{"formula": "decomposition of surface-bound CCHCHCHC to surface-bound CHCHC and CHC on silicon-terminated NiSi2(111)", "xc": "rev-vdW-DF2", "remark": "the surface itself rearranges", "TS bond distance of the cleaving C–C bond [Å]": 1.96, "magnitude of the TS imaginary frequency with the slab atoms held fixed [cm⁻¹]": 463, "total net Bader charge of the adsorbed species in the TS geometry [e]": -3.27, "zero-point energy correction to the forward activation energy [eV]": -0.11}